Simulation summary

Crystal, Case, Method, Remark, Result
surface reaction Al(acac)(ads) → Al(ads) + acac(ads) on Ru(10-11), acac: acetylacetonate, rev-vdW-DF2, "this method missed its lab check; the barrier may be too low, as DFT didn't follow the whole path", activation barrier from the adsorbed reactant 1.35 eV
the reaction MoO2Br2* → MoO2Br* + Br* on Mo(111), -, RPBE//rev-vdW-DF2, "the barrier may be too low, as DFT didn't follow the whole path; it probably has a faster way to split", activation barrier from the adsorbed reactant 0.04 eV; energy of the transition state relative to the gas-phase reactant -4.49 eV